Q: What does PET-OMAD-S (machine-learned potential) give for CdPb3Zn4Se8 [P3m1] (remark: without LO-TO splitting)?
A: The highest zone-center phonon is 216 cm-1.

Q: What does B1WC give for trigonal Cs$_2$MnF$_6$ [P$\bar{3}$m1, No. 164] (-2% (0001) biaxial strain)?
A: The magnetic moment is 0.33 μB/atom.

Q: What does DFT-PBEsol give for L1₁-ordered PtCu (uniaxial strain ∥ [11$\bar{2}$0]: -1%)?
A: The volume is 13.4 Å³/atom.

Q: What does LMBJ give for trigonal CsRbCdFeH$_6$ [P3m1, No. 156] (cell parameters taken from CsRbMgFeH$_6$) (remark: doubtful)?
A: The hole mass (harmonic mean over directions) is 9.296 m_e.

Q: What does DFT-PBEsol give for CrB-type VB [Cmcm, No. 63] (uniaxial strain ∥ [100]: -2.25%)?
A: The density of states within about 0.2 eV of the Fermi level is 0.307 states/eV per atom, the mean Fermi velocity is 4.160 10⁵ m/s, the energy relative to the unstrained cell is 6.907 meV/atom and the uniaxial stress, positive in tension is -10.86 GPa.

Q: What does DFT-r2SCAN give for tetragonal Pd$_3$NiAu$_2$ [P4/mmm, No. 123] (AFM, alternating (100) planes)?
A: The magnetic moment is 0.00 μB/atom.

Q: What does DFT-PBEsol give for tetragonal ordered HgSe$_{0.5}$Te$_{0.5}$ [I$\bar{4}$2m, No. 121]?
A: The formation energy is -0.15 eV/atom.

Q: What does DFT-PBEsol give for hexagonal TiFePb [P6$_3$/mmc, No. 194] (remark: not the ground state)?
A: The volume is 16.1 Å³/atom.

Q: What does optPBE-vdW give for W2Cu [P63/mmc] (on the lattice of V2Cu)?
A: The density of states within about 0.2 eV of the Fermi level is 0.512 states/eV per atom.

Q: What does DFT-PBEsol give for SrTa2Sb2O11 [Cm]?
A: The theoretical band gap is 1.93 eV.

Q: What does DFT-HSE06 give for Cd4SSe2Te [Amm2]?
A: The theoretical band gap is 1.07 eV.

Task: estimate the PET-MAD-S 1.6 (machine-learned potential) result for rhombohedral ordered Cd$_{0.8}$Zn$_{0.2}$S [R3m, No. 160].
Answer: elastic constant C44 14.42 GPa, Poisson's ratio (Hill average) 0.374, longitudinal speed of sound in a polycrystal 4.252 km/s, transverse speed of sound in a polycrystal 1.906 km/s and elastic Debye temperature 221.4 K

Task: estimate the DFT-r2SCAN result for tetragonal Ni$_4$In$_3$ [I4/mmm, No. 139].
Answer: formation energy 0.02 eV/atom

Task: estimate the AM05 result for tetragonal Au$_5$Al$_2$ [I4/mmm, No. 139] (external pressure of 2.5 GPa).
Answer: density of states within about 0.2 eV of the Fermi level 0.272 states/eV per atom

Task: estimate the PET-OMAD-S (machine-learned potential) result for hexagonal La$_2$PtAs$_2$ [P6$_3$/mmc, No. 194] (-3% (0001) biaxial strain).
Answer: volume 24.2 Å³/atom

Experiment gives WO2 (P21/c) a formation enthalpy of -590 kJ/mol (298 K).
Task: estimate the r2SCAN+rVV10 result for rutile WO$_2$ (remark: doubtful: it includes the strain energy of another functional's geometry).
Answer: formation energy -2.06 eV/atom

Q: What does DFT-r2SCAN give for Pb2ErNbO6 [Fm-3m]?
A: The magnetic moment is 0.30 μB/atom.

Task: estimate the TASK result for B19 TiAu [Pmma].
Answer: magnetic moment 0.76 μB/atom

Q: What does WC give for tetragonal Cr$_2$Ru$_3$Al [P4/mmm, No. 123]?
A: The magnetic moment is 0.49 μB/atom.

Q: What does MS0 give for RbKNb2O6 [Amm2]?
A: The volume is 13.7 Å³/atom.

Task: estimate the DFT-r2SCAN result for cubic PoSe$_3$ [Im$\bar{3}$m, No. 229] (+0.75% (001) biaxial strain).
Answer: volume 26.2 Å³/atom

Q: What does HISS give for monoclinic BaAg$_2$SiS$_3$Se [Cm, No. 8]?
A: The theoretical band gap is 2.34 eV.

Q: What does DFT-PBEsol give for Eu2H3Cl [P-3m1]?
A: The lattice constant a is 3.939 Å, the lattice constant c is 6.554 Å, the density is 6.456 g/cm³ and the mean distance to the nearest neighbour is 2.445 Å.

Q: What does DFT-r2SCAN give for trigonal Ba$_3$As$_2$S$_8$ [P$\bar{3}$m1, No. 164]?
A: The electron effective mass is 0.41 m_e.